Computed values

| Formula | Symmetry | Theory | F_vib(50 K) [meV atom⁻¹] | F_vib(100 K) [meV atom⁻¹] | F_vib(200 K) [meV atom⁻¹] | F_vib(298 K) [meV atom⁻¹] | F_vib(600 K) [meV atom⁻¹] | F_vib(1000 K) [meV atom⁻¹] |
|---|---|---|---|---|---|---|---|---|
| NdS2 | P2_1/c | r2SCAN | 35 | 32 | 15 | -12 | -137 | -363 |
| O3RuSr | C2/m | r2SCAN | 66 | 64 | 56 | 40 | -46 | -214 |